First-principles data

Q: What does HSE06 give for a neutral selenium antisite on the gallium site in gallium(III) selenide (Ga2Se3) (I41md, tetragonal) (40-site supercell)?
A: The calculated widest gap near the Fermi level is 1.289 eV, the calculated gap between filled and empty levels is 1.289 eV, the net spin moment of the cell is 1 μB and the largest spin moment on one atom is 0.364 μB.
Experimentally, undoped Ga2Se3 (β, Cc) has a band gap of 2.04 eV (77 K, indirect, electroabsorption).